Relaxed structures from a DFT study of interstitial Be at the threading screw (c-type) dislocation in GaN (P63mc)

They can include metastable forms and reference structures, such as a clean host or a free molecule. Learned potentials proposed many of the starting structures, and made any amorphous part.

The defect in the dipole's cell (BeGa336N336, charge +2), relaxed in r2SCAN:
673
Lattice="17.5781 -19.2567 2.5678 20.6375 19.2567 -2.5087 0 0 10.3674" pbc="T T T"
N 16.969 10.526 -1.357
N 15.381 13.287 -1.423
N 20.139 10.55 -1.253
N 23.313 10.562 -1.304
N 24.89 13.333 -1.293
N 18.538 13.315 -1.206
N 21.715 13.325 -1.169
N 20.098 16.089 -0.959
N 23.28 16.096 -0.995
Ga 13.751 8.681 -0.935
Ga 26.517 8.74 -0.875
Ga 15.347 11.431 -0.824
Ga 15.346 5.939 -0.671
Ga 24.922 5.989 -0.664
Ga 16.943 8.69 -0.698
Ga 23.328 8.728 -0.665
Ga 24.921 11.482 -0.73
Ga 20.136 8.712 -0.605
Ga 18.534 11.451 -0.634
Ga 21.729 11.468 -0.603
Ga 16.924 14.198 -0.596
Ga 18.543 5.956 -0.517
Ga 21.734 5.976 -0.512
Ga 20.123 14.209 -0.473
Ga 23.317 14.223 -0.514
N 4.241 3.237 -0.251
Ga 16.956 3.207 -0.334
Ga 20.147 3.221 -0.28
Ga 23.328 3.243 -0.339
Ga 18.504 16.947 -0.251
Ga 21.697 16.962 -0.229
Ga 12.196 0.46 0.014
Ga 15.386 0.465 -0.013
Ga 18.569 0.469 0.001
Ga 21.738 0.481 0.013
Ga 24.878 0.514 -0.006
N 7.49 3.224 0.053
N 32.83 3.271 0.077
N 9.258 0.386 0.231
Ga 2.631 2.286 0.234
Ga 23.377 -2.269 0.376
Ga 5.825 2.283 0.35
Ga 34.46 2.267 0.426
Ga 13.825 -2.279 0.48
N 9.051 5.941 0.492
N 31.236 5.99 0.533
Ga 26.547 -2.248 0.597
N 29.561 3.278 0.729
N 10.62 8.692 0.679
Ga 24.971 -5.033 0.771
N 8.941 -3.139 0.775
N 10.738 3.206 0.798
N 29.654 8.747 0.76
N 7.426 -5.918 0.923
Ga 12.242 -5.012 0.912
Ga 10.631 -2.237 0.936
Be 30.985 -0.093 0.872
Ga 9.049 2.38 0.865
Ga 7.393 5.024 0.866
Ga 32.923 5.137 0.911
Ga 31.304 2.749 1.009
N 12.223 5.934 0.958
N 28.038 6.003 0.957
N 13.794 8.686 1.02
N 31.366 -3.192 1.093
Ga 8.985 7.767 1.138
N 26.476 8.748 1.08
N 15.389 11.435 1.129
Ga 10.649 -7.754 1.154
Ga 28.134 -5.048 1.164
N 24.893 11.504 1.224
N 5.805 -3.159 1.313
N 15.375 5.912 1.286
N 24.904 5.958 1.292
N 16.966 8.68 1.255
N 20.139 8.703 1.348
N 23.313 8.722 1.289
N 18.551 11.46 1.318
N 21.722 11.48 1.349
Ga 29.736 -7.817 1.422
Ga 9.06 -4.974 1.366
N 13.802 3.13 1.428
N 26.509 3.179 1.362
Ga 10.583 5.015 1.38
Ga 29.671 5.133 1.381
N 18.556 5.927 1.438
N 21.734 5.945 1.443
N 16.969 14.224 1.353
N 23.301 14.256 1.44
Ga 7.474 -7.758 1.507
N 34.489 -3.153 1.495
Ga 29.699 -2.341 1.5
Ga 12.164 7.773 1.521
N 20.132 14.237 1.48
Ga 31.324 -5.079 1.643
N 28.331 0.389 1.647
N 16.977 3.16 1.622
N 23.343 3.181 1.618
Ga 28.101 7.845 1.571
Ga 13.757 10.519 1.624
N 7.155 -0.369 1.658
N 20.161 3.175 1.675
Ga 26.516 10.585 1.724
N 18.542 16.995 1.697
N 21.704 17.002 1.724
Ga 5.871 -5.024 1.784
N 4.151 -0.39 1.803
N 32.619 -0.33 1.765
Ga 26.518 5.067 1.843
Ga 15.349 7.77 1.824
Ga 15.367 13.242 1.811
Ga 7.392 -2.249 1.885
N 1 -0.409 1.853
N 36.018 -0.406 1.92
N 29.691 -0.172 1.892
N 15.416 0.391 1.942
Ga 28.125 2.311 1.888
Ga 13.753 5.018 1.856
Ga 24.925 7.819 1.858
Ga 16.951 10.515 1.873
Ga 23.331 10.562 1.925
Ga 24.924 13.326 1.935
N 12.249 0.285 1.97
N 18.595 0.416 1.956
N 21.785 0.424 1.97
N 24.996 0.414 1.959
Ga 12.231 2.215 2.046
Ga 18.546 7.783 1.986
Ga 21.737 7.803 1.999
Ga 20.14 10.541 1.977
Ga 18.543 13.277 2.02
Ga 32.861 -2.292 2.108
Ga 16.952 5.034 2.087
Ga 23.334 5.06 2.09
Ga 21.732 13.3 2.06
Ga 4.243 -2.278 2.184
N 2.61 2.349 2.19
Ga 20.146 5.047 2.158
Ga 23.319 16.058 2.231
N 15.382 -16.032 2.338
N 18.6 -16.025 2.259
N 17.02 -2.336 2.275
N 20.214 -2.326 2.257
N 23.417 -2.324 2.335
Ga 8.8 0.342 2.306
Ga 15.383 2.284 2.309
Ga 24.94 2.316 2.293
N 5.799 2.378 2.299
Ga 20.128 16.034 2.27
N 13.837 -2.36 2.431
Ga 18.566 2.297 2.391
Ga 21.753 2.307 2.396
N 34.419 2.359 2.392
N 17.003 -13.286 2.519
N 20.21 -13.287 2.513
N 18.618 -5.068 2.482
N 21.815 -5.065 2.527
N 18.611 -10.546 2.611
N 17.017 -7.804 2.634
N 20.215 -7.807 2.614
N 15.421 -5.075 2.585
N 26.647 -2.352 2.577
Ga 2.594 0.46 2.589
Ga 5.711 0.473 2.581
N 13.821 -13.252 2.683
N 23.423 -13.296 2.686
N 21.815 -10.55 2.68
N 15.416 -10.533 2.698
N 23.414 -7.807 2.746
N 25.01 -5.059 2.726
Ga 13.846 -0.458 2.748
Ga 17.007 -0.453 2.695
Ga 20.184 -0.446 2.699
Ga 23.369 -0.437 2.73
Ga 34.492 0.468 2.708
Ga 37.65 0.453 2.674
Ga 17.018 -16.976 2.814
N 13.816 -7.805 2.805
Ga 26.558 -0.456 2.757
N 8.962 2.268 2.822
N 7.42 5.055 2.819
N 25.015 -10.561 2.906
N 12.206 -10.521 2.936
N 12.232 -5.085 2.864
N 10.676 -2.42 2.896
N 31.258 2.587 2.878
N 32.872 5.148 2.863
N 26.601 -7.813 3.02
Ga 18.617 -3.199 2.975
Ga 21.799 -3.194 3.008
Ga 31.56 0.762 2.985
Ga 4.202 3.21 2.976
Ga 18.613 -14.22 3.069
Ga 21.794 -14.224 3.147
N 10.609 -7.76 3.111
N 28.198 -5.076 3.12
Ga 15.445 -3.204 3.066
Ga 10.716 -0.532 3.102
N 9.03 7.758 3.095
Ga 15.433 -14.215 3.154
Ga 17.024 -11.46 3.25
Ga 20.204 -11.466 3.242
Ga 17.031 -5.951 3.205
Ga 20.208 -5.952 3.178
Ga 24.988 -3.183 3.177
Ga 18.617 -8.707 3.259
Ga 21.796 -8.712 3.318
Ga 23.385 -5.952 3.301
N 9.007 -4.984 3.326
Ga 7.376 3.175 3.266
N 10.628 4.964 3.341
N 29.629 5.093 3.333
Ga 23.384 -11.476 3.396
Ga 13.848 -11.422 3.414
Ga 15.439 -8.697 3.352
N 29.786 -7.811 3.378
Ga 13.855 -5.959 3.389
Ga 12.302 -3.232 3.364
N 29.894 -2.466 3.427
Ga 32.969 3.326 3.373
Ga 24.971 -8.726 3.526
N 7.429 -7.744 3.464
N 12.206 7.742 3.478
N 28.065 7.824 3.527
Ga 12.243 -8.678 3.586
Ga 26.548 -5.973 3.587
N 31.41 -5.086 3.593
N 13.793 10.514 3.579
Ga 10.654 -11.42 3.718
Ga 10.654 -5.917 3.733
N 5.838 -4.975 3.742
Ga 28.159 -3.257 3.687
Ga 8.98 5.915 3.716
N 26.484 10.578 3.679
N 7.423 -2.168 3.844
N 27.985 2.278 3.831
N 13.799 4.979 3.813
N 26.471 5.05 3.798
Ga 31.292 6.001 3.762
N 15.381 7.754 3.779
N 24.899 7.806 3.812
N 16.97 10.523 3.826
N 15.383 13.282 3.761
Ga 9.062 -8.669 3.917
Ga 28.148 -8.731 3.851
N 18.558 7.772 3.939
Ga 10.572 8.681 3.907
N 20.143 10.544 3.929
N 23.313 10.563 3.879
N 24.891 13.335 3.89
Ga 29.745 -5.989 4.005
Ga 9.077 -3.155 3.979
Ga 29.74 -0.672 4.018
N 12.243 2.173 3.989
Ga 10.565 3.131 3.991
Ga 29.594 3.306 4
N 16.972 5.006 4.041
N 23.313 5.037 4.043
N 21.73 7.79 3.951
Ga 29.698 8.752 3.99
N 18.552 13.299 3.972
N 21.72 13.322 4.014
N 4.246 -2.231 4.139
N 32.982 -2.239 4.051
N 20.147 5.022 4.111
Ga 7.475 -5.916 4.15
N 24.886 2.282 4.244
Ga 12.155 5.919 4.186
Ga 28.088 6.019 4.202
Ga 13.751 8.68 4.249
N 20.112 16.079 4.225
N 23.286 16.095 4.188
Ga 31.386 -3.311 4.338
N 15.387 2.244 4.263
N 18.566 2.262 4.345
N 21.737 2.273 4.349
Ga 26.511 8.751 4.312
Ga 15.348 11.428 4.359
Ga 5.892 -3.17 4.537
N 2.634 0.5 4.541
N 5.84 0.534 4.513
Ga 15.346 5.938 4.513
Ga 24.916 5.995 4.522
Ga 16.943 8.688 4.485
Ga 23.326 8.73 4.519
Ga 18.539 11.442 4.548
Ga 24.919 11.486 4.454
N 16.982 -0.49 4.649
N 37.662 0.492 4.624
Ga 26.496 3.264 4.595
Ga 20.136 8.709 4.578
Ga 21.73 11.467 4.58
Ga 16.942 14.177 4.579
Ga 34.523 -3.242 4.706
N 13.777 -0.507 4.704
N 20.166 -0.483 4.653
N 23.325 -0.48 4.681
N 26.416 -0.48 4.706
N 34.48 0.48 4.652
Ga 13.745 3.193 4.651
Ga 18.543 5.955 4.667
Ga 21.732 5.975 4.672
Ga 20.128 14.202 4.71
Ga 23.319 14.223 4.669
N 16.994 -16.918 4.771
N 31.317 0.416 4.792
Ga 16.956 3.207 4.849
Ga 23.324 3.243 4.846
N 18.604 -3.224 4.929
Ga 7.503 -0.401 4.897
Ga 28.021 0.518 4.89
N 4.242 3.236 4.932
Ga 20.145 3.221 4.904
Ga 18.519 16.939 4.926
N 18.601 -14.176 5.023
N 15.395 -3.227 5.022
N 21.809 -3.224 4.965
Ga 4.254 -0.449 5.037
Ga 21.704 16.961 4.953
N 15.403 -14.174 5.11
N 21.797 -14.17 5.099
N 20.214 -5.964 5.132
N 25.018 -3.224 5.137
Ga 1.057 -0.465 5.081
Ga 32.921 -0.543 5.132
Ga 36.095 -0.487 5.143
N 10.461 -0.404 5.083
N 17.007 -11.438 5.203
N 20.207 -11.44 5.194
N 18.611 -8.701 5.212
N 17.008 -5.959 5.159
Ga 12.196 0.461 5.198
Ga 15.386 0.466 5.17
Ga 18.57 0.469 5.184
Ga 21.74 0.481 5.196
Ga 24.883 0.512 5.177
N 7.491 3.223 5.237
N 23.408 -11.456 5.35
N 15.409 -8.688 5.305
N 21.814 -8.708 5.271
N 13.797 -5.951 5.345
N 23.418 -5.97 5.257
N 12.165 -3.198 5.327
N 32.843 3.246 5.299
N 13.815 -11.409 5.367
N 9.259 0.387 5.414
Ga 2.633 2.286 5.418
Ga 18.606 -16.049 5.488
N 12.2 -8.682 5.542
N 25.012 -8.729 5.482
N 26.612 -5.976 5.544
Ga 17.009 -2.281 5.504
Ga 20.196 -2.279 5.485
Ga 5.826 2.283 5.534
Ga 15.437 -16.046 5.561
N 28.236 -3.2 5.635
Ga 23.379 -2.269 5.561
Ga 34.484 2.268 5.624
Ga 17.025 -13.291 5.749
Ga 20.199 -13.295 5.743
N 10.61 -11.431 5.672
N 10.589 -5.921 5.692
Ga 18.614 -5.03 5.713
Ga 13.825 -2.278 5.664
N 9.051 5.938 5.675
N 31.242 5.981 5.715
Ga 18.614 -10.538 5.842
N 28.197 -8.741 5.807
Ga 20.207 -7.787 5.844
Ga 15.429 -5.028 5.816
Ga 21.797 -5.033 5.756
Ga 26.553 -2.255 5.789
Ga 23.377 -13.308 5.913
Ga 13.87 -13.243 5.928
Ga 15.441 -10.518 5.933
Ga 21.795 -10.547 5.91
N 9.019 -8.68 5.872
Ga 17.026 -7.777 5.866
N 29.609 3.23 5.923
N 10.618 8.685 5.863
N 29.659 8.742 5.945
Ga 13.838 -7.771 6.036
Ga 23.388 -7.796 5.975
N 29.791 -5.972 5.96
Ga 24.973 -5.034 5.954
N 8.942 -3.136 5.959
Ga 31.281 2.308 5.952
Ga 9.049 2.379 6.049
N 10.738 3.205 5.981
Ga 7.392 5.023 6.05
Ga 24.977 -10.568 6.134
N 7.426 -5.914 6.106
Ga 12.243 -5.009 6.096
Ga 10.632 -2.236 6.12
Ga 32.893 5.069 6.107
N 12.223 5.932 6.142
Ga 12.246 -10.511 6.165
Ga 26.561 -7.809 6.247
N 28.072 5.975 6.155
N 13.794 8.679 6.204
Ga 10.65 -7.748 6.338
Ga 28.138 -5.047 6.343
N 31.39 -3.192 6.266
Ga 8.983 7.763 6.321
N 26.486 8.738 6.266
N 15.393 11.417 6.312
N 16.968 8.673 6.439
N 24.897 11.5 6.409
Ga 9.06 -4.971 6.55
N 5.807 -3.158 6.496
N 15.375 5.909 6.469
N 24.912 5.953 6.476
N 20.143 8.697 6.532
N 23.317 8.719 6.473
N 18.558 11.445 6.502
N 21.726 11.477 6.533
N 16.987 14.182 6.534
Ga 29.738 -7.818 6.606
Ga 29.711 -2.298 6.644
N 13.802 3.128 6.612
N 26.515 3.167 6.551
Ga 10.583 5.013 6.564
Ga 29.716 5.061 6.566
N 18.557 5.924 6.622
N 21.737 5.942 6.627
N 23.304 14.254 6.624
Ga 7.473 -7.753 6.691
N 34.531 -3.196 6.659
Ga 12.163 7.769 6.705
N 20.136 14.231 6.664
Ga 31.326 -5.073 6.826
N 7.157 -0.368 6.842
N 16.977 3.159 6.806
N 23.343 3.18 6.803
Ga 28.113 7.826 6.755
Ga 13.757 10.511 6.808
N 28.253 0.352 6.854
N 20.161 3.174 6.859
Ga 26.521 10.578 6.908
N 18.539 16.982 6.884
N 21.705 17.001 6.908
Ga 5.872 -5.023 6.968
N 1.017 -0.411 7.036
N 4.157 -0.389 6.986
Ga 13.753 5.017 7.04
Ga 26.53 5.058 7.024
Ga 15.349 7.767 7.008
Ga 24.931 7.814 7.042
Ga 15.373 13.222 6.99
Ga 7.394 -2.248 7.069
N 32.9 -0.425 7.083
N 36.068 -0.419 7.1
N 15.416 0.391 7.126
N 18.593 0.415 7.14
N 24.979 0.409 7.14
Ga 28.137 2.286 7.064
Ga 16.955 10.506 7.057
Ga 23.334 10.56 7.109
Ga 24.927 13.323 7.119
N 29.531 -0.347 7.161
N 12.249 0.284 7.153
N 21.78 0.423 7.153
Ga 12.231 2.214 7.23
Ga 18.548 7.779 7.17
Ga 21.741 7.799 7.183
Ga 20.146 10.533 7.162
Ga 18.555 13.257 7.206
Ga 21.736 13.297 7.244
Ga 32.915 -2.366 7.289
Ga 16.952 5.033 7.271
Ga 20.148 5.046 7.342
Ga 23.339 5.058 7.274
N 18.604 -16.024 7.443
Ga 4.247 -2.278 7.368
N 20.211 -2.327 7.441
N 2.613 2.35 7.374
Ga 23.32 16.057 7.415
N 15.395 -16.027 7.516
N 17.019 -2.337 7.459
N 23.412 -2.326 7.519
Ga 8.802 0.342 7.49
Ga 15.383 2.283 7.493
Ga 24.939 2.311 7.476
N 5.8 2.379 7.483
Ga 20.132 16.03 7.452
N 13.837 -2.361 7.615
Ga 18.566 2.296 7.575
Ga 21.752 2.306 7.58
N 34.447 2.334 7.58
N 17.002 -13.286 7.703
N 20.209 -13.287 7.697
N 18.616 -5.069 7.666
N 21.812 -5.066 7.71
N 18.61 -10.547 7.795
N 17.015 -7.806 7.818
N 20.214 -7.808 7.798
N 15.421 -5.076 7.769
N 26.638 -2.359 7.767
Ga 31.325 0.429 7.825
Ga 2.601 0.461 7.773
Ga 5.714 0.474 7.765
N 13.804 -13.27 7.88
N 23.422 -13.298 7.87
N 21.814 -10.552 7.864
N 15.411 -10.54 7.885
N 23.411 -7.81 7.929
N 25.004 -5.065 7.909
Ga 13.846 -0.459 7.932
Ga 17.006 -0.453 7.879
Ga 20.181 -0.447 7.883
Ga 23.363 -0.439 7.913
Ga 26.55 -0.45 7.93
Ga 34.508 0.436 7.863
Ga 37.664 0.449 7.853
N 31.251 2.319 7.945
Ga 17.024 -16.975 8.001
N 13.815 -7.807 7.989
N 12.232 -5.085 8.048
N 8.963 2.268 8.006
N 7.42 5.055 8.003
N 25.012 -10.567 8.089
N 12.205 -10.524 8.12
N 10.676 -2.42 8.08
N 32.851 5.066 8.057
N 26.593 -7.83 8.202
Ga 15.444 -3.205 8.25
Ga 18.615 -3.2 8.159
Ga 21.796 -3.196 8.192
Ga 4.203 3.211 8.16
Ga 15.43 -14.215 8.34
Ga 18.612 -14.219 8.253
Ga 21.793 -14.225 8.33
N 10.61 -7.762 8.295
N 28.177 -5.126 8.299
Ga 10.716 -0.533 8.286
N 9.03 7.757 8.279
Ga 17.022 -11.462 8.434
Ga 20.203 -11.466 8.425
Ga 18.615 -8.708 8.443
Ga 17.029 -5.953 8.389
Ga 20.206 -5.953 8.362
Ga 24.981 -3.187 8.36
Ga 15.436 -8.702 8.537
Ga 21.794 -8.714 8.502
Ga 23.38 -5.956 8.484
N 9.007 -4.985 8.51
Ga 12.301 -3.233 8.548
Ga 7.377 3.175 8.45
Ga 32.875 3.187 8.461
N 10.628 4.964 8.525
N 29.654 5.017 8.523
Ga 23.381 -11.479 8.58
Ga 13.839 -11.439 8.6
N 29.783 -7.828 8.561
N 7.431 -7.747 8.648
Ga 13.855 -5.961 8.573
N 29.876 -2.619 8.564
Ga 24.964 -8.734 8.71
N 12.205 7.742 8.662
N 28.074 7.8 8.71
Ga 12.242 -8.682 8.771
Ga 26.531 -5.995 8.772
N 31.413 -5.13 8.776
N 13.792 10.516 8.764
Ga 10.656 -11.436 8.901
Ga 10.655 -5.919 8.917
N 5.84 -4.976 8.926
Ga 28.135 -3.315 8.851
Ga 8.98 5.915 8.9
Ga 31.295 5.965 8.936
N 26.487 10.57 8.863
Ga 28.144 -8.739 9.034
N 7.423 -2.168 9.028
N 28.003 2.246 9.024
N 13.799 4.979 8.997
N 26.475 5.035 8.978
N 15.381 7.755 8.963
N 24.901 7.801 8.996
Ga 9.063 -8.675 9.101
Ga 29.566 -0.86 9.118
Ga 29.673 3.188 9.128
N 18.558 7.773 9.123
N 21.73 7.792 9.136
Ga 10.572 8.681 9.091
Ga 29.741 -6.008 9.184
Ga 9.077 -3.156 9.163
N 33.012 -2.394 9.225
N 12.243 2.173 9.174
Ga 10.565 3.131 9.175
N 16.973 5.006 9.225
N 23.315 5.036 9.227
Ga 29.701 8.738 9.171
Ga 7.476 -5.918 9.334
N 4.247 -2.231 9.323
N 20.147 5.023 9.295
N 15.388 2.243 9.446
N 24.891 2.28 9.427
Ga 12.155 5.919 9.369
Ga 28.104 5.983 9.368
Ga 31.367 -3.359 9.522
N 18.566 2.262 9.529
N 21.739 2.273 9.533
Ga 5.893 -3.171 9.721
N 31.263 0.01 9.717
N 2.633 0.5 9.726
N 5.84 0.534 9.697
N 16.981 -0.491 9.833
N 20.165 -0.483 9.837
N 34.49 0.476 9.834
N 37.66 0.488 9.811
Ga 13.745 3.193 9.834
Ga 26.513 3.253 9.772
Ga 34.553 -3.304 9.905
N 13.777 -0.508 9.888
N 23.322 -0.481 9.866
N 26.403 -0.48 9.896
N 17 -16.92 9.958
N 18.603 -3.226 10.113
N 21.808 -3.225 10.149
Ga 32.997 -0.645 10.068
Ga 7.502 -0.402 10.081
Ga 28.019 0.504 10.067
N 18.601 -14.176 10.207
N 15.394 -3.228 10.206
Ga 4.254 -0.449 10.221
N 15.405 -14.183 10.295
N 21.797 -14.17 10.283
N 17.007 -5.962 10.343
N 20.213 -5.965 10.316
N 25.016 -3.227 10.32
Ga 1.056 -0.466 10.264
Ga 36.097 -0.495 10.325
N 10.46 -0.405 10.267
N 17.005 -11.441 10.387
N 20.206 -11.44 10.378
N 18.609 -8.702 10.396
N 23.417 -5.971 10.441
N 23.407 -11.456 10.534
N 15.405 -8.697 10.49
N 21.813 -8.709 10.455
N 13.796 -5.955 10.529
N 12.165 -3.2 10.511
N 13.805 -11.436 10.553
Ga 15.43 -16.056 10.746
Ga 18.607 -16.049 10.671
N 12.199 -8.692 10.727
N 25.011 -8.73 10.666
N 26.609 -5.977 10.731
Ga 17.008 -2.282 10.688
Ga 20.195 -2.279 10.669
N 28.232 -3.199 10.823
Ga 17.021 -13.295 10.932
Ga 20.198 -13.295 10.927
N 10.611 -11.456 10.858
N 10.588 -5.926 10.876
Ga 18.612 -5.032 10.896
Ga 21.796 -5.033 10.94
Ga 18.612 -10.539 11.025
N 28.195 -8.741 10.991
Ga 17.023 -7.782 11.049
Ga 20.206 -7.787 11.028
Ga 15.428 -5.03 11
Ga 13.847 -13.286 11.094
Ga 23.377 -13.308 11.097
Ga 15.432 -10.532 11.112
Ga 21.794 -10.547 11.094
N 9.02 -8.69 11.057
N 29.786 -5.972 11.143
Ga 13.836 -7.777 11.22
Ga 23.387 -7.796 11.159
Ga 24.977 -10.568 11.318
Ga 12.243 -10.525 11.346
Ga 26.56 -7.809 11.433
